Calculated properties

* amorphous indium gallium oxide with an atomic In:Ga ratio of 1:2, H atom (neighbours Ga at 1.66 Å (which has 3 O), In at 1.97 Å (5 O); nearest O at 2.61 and 2.69 Å) at an O vacancy holding one H (charge +1; as H on metal; the missing O was bonded to 2 In and 1 Ga; nearest metals Ga at 1.9 Å, In at 2.2 Å, In at 2.4 Å, Ga at 3.0 Å and Ga at 3.4 Å): DFT-r2SCAN (remark: such values missed their lab check, which had only other elements; a learned potential made the glass) electric quadrupole coupling constant C_Q of the ²H nucleus 0.069 MHz, EFG asymmetry parameter η 0.26
* adsorbate-free W (110) facet, Cl atom (bonded to Si, and to W of the surface; one of 3 alike) of intact adsorbed SiHCl3, adsorbed at an areal density of 0.88/nm²: r2SCAN ΔSCF on r2SCAN+rVV10 geometries (remark: not checked against measurements; at best metastable, as a reacted form is lower) Cl 2p3/2 binding energy plus the adsorbate-free surface's work function minus the 2p3/2 binding energy of Cl bonded to Si in gaseous SiHCl₃ -0.86 eV, initial-state component of the Cl 2p3/2 binding energy shift with respect to Cl bound to Si in gaseous SiHCl₃, vacuum-referenced by adding the adsorbate-free surface's work function 1.82 eV, final-state contribution to the Cl 2p3/2 core-level shift relative to Cl bonded to Si in gas-phase SiHCl₃, with the work function of the adsorbate-free surface added -2.68 eV
* amorphous InGaZnO4 of low density (5.53 g/cm³), O atom (bonded to 1 In and 3 Zn; 3.85 Å from the defect) at an O vacancy holding one H (charge -1; as H on metal; the missing O was bonded to 1 Ga and 2 Zn; nearest metals Zn at 1.8 Å, Zn at 2.5 Å, Ga at 2.7 Å, Zn at 3.4 Å and Ga at 3.8 Å): DFT-r2SCAN (remark: such values missed their lab check; a learned potential made the glass; metals trap two of the electrons, and in HSE06 such forms are almost never as stable as charge +1) ¹⁷O quadrupole coupling C_Q (eQV_zz/h) 2.28 MHz, EFG asymmetry parameter η 0.34
* aqueous-phase scission of the silicon–oxygen bond in SiF₃-OSiH₃ (a molecular model for SiO₂) by HF, 3 additional explicit H₂O, etchant at 1 mol L⁻¹, associative reaction path: ωB97M-V/C-PCM//B3LYP-D4 (remark: this method missed its lab check) relative Gibbs free energy of transition state 4 at 25 °C (Si–O bond cleavage and H transfer, separated reactants = 0) 42.5 kJ/mol, product-complex free energy at 25 °C, referenced to the free reactants 7.7 kJ/mol
* AlCl₂* dissociation to AlCl* + Cl* at the (321) surface of molybdenum: RPBE//rev-vdW-DF2 (remark: this method puts whole depositions too far uphill) reaction energy with each species adsorbed separately -0.88 eV
* gaseous AlHFCl, name: chlorofluorohydridoaluminium: ωB97X-D3(BJ) net atomic charge of aluminum in the Hirshfeld scheme 0.63 e, net atomic charge of hydrogen in the Hirshfeld scheme -0.13 e, net atomic charge of fluorine in the Hirshfeld scheme -0.30 e, net atomic charge of chlorine in the Hirshfeld scheme -0.20 e
* clean arsenic-terminated silicon (001) surface, 2×1, reaction Ge (adatom) + As (top layer) → Ge (top layer) + As (adatom) (incorporation of an adatom), lateral cell area of 2.36 nm²: HSE06-D3(BJ)//r2SCAN+rVV10 (remark: not checked against measurements; includes a rearrangement of the surface) ΔE_inc (negative if favourable) 0.61 eV
* a shorted capacitor of polar (Pca21) Hf0.5Zr0.5O2 (001) between Mo(110) electrodes, 8 cation planes thick, ordered alloy, bcc Mo strained to fit the film, abrupt single-domain model, polarization counted from cubic fluorite, polarized from bottom to top, with one O vacancy in the outermost layer at the bottom interface, one per 79 Å², neutral cell, planes counted from the interface that the polarization points away from: r2SCAN+rVV10 (remark: not checked against measurements) mean Bader charge per cation in cation plane 1 2.39 e, mean Bader charge per cation in cation plane 2 2.67 e, mean Bader charge per cation in cation plane 3 2.67 e, mean Bader charge per cation in cation plane 4 2.67 e, mean Bader charge per cation in cation plane 5 2.67 e, mean Bader charge per cation in cation plane 6 2.67 e